DFT results

Formula & Space group & Method & Remark & Enthalpy of mixing ΔH_mix from the Pmmn end members Ca2OS and Cd2OS [meV/atom] \\
\hline
CaCdOS & Pmm2 & DFT-PBEsol & doubtful: the cell and its end members may not have kept one structure & -16.23 \\